Computed values

InGaZnO<sub>4</sub> in the amorphous state, In atom (neighbours O at 2.06, 2.06, 2.11 and 2.14 Å; nearest metal Ga at 3.02 Å; 2.18 Å from the defect) at an O vacancy (charge +1; the missing O was bonded to 3 In; nearest metals In at 1.9 Å, In at 2.0 Å, In at 2.2 Å, Zn at 3.1 Å and In at 3.2 Å) / LAK on r2SCAN geometries (remark: not checked against measurements; a learned potential made the glass; it may ionize in a larger cell; the isotropic part lacks core polarization; this form is never the stable one in HSE06) / isotropic ¹¹⁵In hyperfine coupling: 182 MHz / principal ¹¹⁵In hyperfine value (smallest in size): 172 MHz / principal ¹¹⁵In hyperfine value (middle in size): 175 MHz / principal ¹¹⁵In hyperfine value (largest in size): 199 MHz